First-principles data

- monoclinic Ba3Cu6SiGe2 (C2/m, monoclinic), C2/m chemical order, 56% hetero-pairs: HSEsol (remark: doubtful: it includes the strain energy of another functional's geometry) energy relative to the C2/m order with 67% unlike pairs -0.116 meV/atom
- monoclinic Cd3ZnHg2O6 (C2/c, monoclinic): HSE06 (remark: doubtful: it includes the strain energy of another functional's geometry) energy relative to the C2/m order with 67% unlike pairs 0.980 meV/atom
- Ag2Cr2SnS6 (C2/m), C2/m order with 33% unlike pairs: MACE-MPA-0 (machine-learned potential) (remark: doubtful: the cells may differ in a second way, such as a distortion that only some of them made, so their differences needn't come from the stated change) energy relative to the C2/m order with 67% unlike pairs 2.064 meV/atom